First-principles data

a Si dangling bond (backed by two Si and one O) with added H near the interface of La-doped HfO2/SiO2 on Si(001) (0.5 Å into the Si from interface 1, the upper (001) face of Si against SiO2) was studied in r2SCAN meta-GGA (remark: one site in one model; shallow levels aren't counted; a lower structure may be missing), where its charge state of lowest formation energy over the whole Si band gap equals 0.00 e.

Within HSE06 hybrid DFT, a normal Si-Si bond close to the Si(001)/SiO₂ interface in model 3 (1.5 Å into the Si from interface 1, at a site bonded to 1 O + 3 Si) (remark: one site in one model; shallow levels aren't counted) is found to have a charge state of lowest formation energy over the whole Si band gap of 0.00 e.

a regular Si-Si bond with added O near the interface of Si4O5N2 on Si(001) (1.0 Å into the Si from interface 1) was studied in HSE06 hybrid DFT (remark: one site in one model; shallow levels aren't counted), where its charge state of lowest formation energy over the whole Si band gap equals 0.00 e.